DFT results

Formula & Symmetry & Case & Method & Change of the net moment by a vacancy [μB] \\
\hline
Mn3InN & Pm-3m & neutral N monovacancy (V(N)) & DFT-PBEsol & 0.01 \\
Ca3Au2Bi2 & Cmmm & neutral Bi monovacancy (V(Bi)) & DFT-r2SCAN & 0.00 \\
Sc5SiSe4 & I4/m & neutral Se monovacancy (V(Se)) & DFT-r2SCAN & 0.00 \\
Cu8Zn7Mo12O48 & P1 & neutral O monovacancy (V(O)) & DFT-r2SCAN & -2.02 \\